DFT results

We ran r2SCAN+rVV10 + transition-state theory with a kT/h prefactor on an O vacancy near the interface in HfO2/SiO2/Si(110) (0.4 Å into the amorphous SiO2 from interface 3, the second interface of SiO2 with HfO2, total charge 0, reaction: Si-Si + H2 → Si-H + H-Si) (remark: one path at one site in one model; not checked against measurements) and found that its base-10 logarithm of the reverse rate constant (s⁻¹) including zero-point energy at 125 °C is -15.5 and its base-10 logarithm of the reverse rate constant (s⁻¹) including zero-point energy at 400 °C is -3.7.
We ran HSE06 + transition-state theory with a kT/h prefactor on a Ga dangling bond (backed by two Sb and one O) near the interface of Al2O3 on Ga-terminated GaSb(001) (0.2 Å into the GaSb from interface 1, the upper cation-terminated (001) face of GaSb against Al2O3, total charge +1, reaction: Ga-H + H on an anion → bare Ga + H2) (remark: one path at one site in one model; not checked against measurements) and found that its base-10 logarithm of the reverse rate constant (s⁻¹) including zero-point energy at 125 °C is 10.4 and its base-10 logarithm of the reverse rate constant (s⁻¹) including zero-point energy at 400 °C is 11.6.
We ran r2SCAN+rVV10 + transition-state theory with a kT/h prefactor on vacant O site near the boundary between non-crystalline La2O3 and non-crystalline SiO2 (0.3 Å into the amorphous SiO2 from interface 1, total charge 0, reaction: the O vacancy + H2 → 2 H on its cations) (remark: one path at one site in one model; the H2 is bound to the site; not checked against measurements) and found that its base-10 logarithm of the reverse rate constant (s⁻¹) including zero-point energy at 125 °C is 1.6 and its base-10 logarithm of the reverse rate constant (s⁻¹) including zero-point energy at 400 °C is 6.5.
We ran r2SCAN + transition-state theory with a kT/h prefactor on a regular Si-Si bond near the interface of SiO2 on relaxed Si0.25Ge0.75(001) (0.7 Å into the Si0.25Ge0.75 from interface 2, total charge 0, reaction: Si-Si + H2O → Si-OH + H-Si) (remark: one path at one site in one model; the bonds that change differ from those named; not checked against measurements) and found that its base-10 logarithm of the reverse rate constant (s⁻¹) including zero-point energy at 125 °C is -5.8 and its base-10 logarithm of the reverse rate constant (s⁻¹) including zero-point energy at 400 °C is 2.1.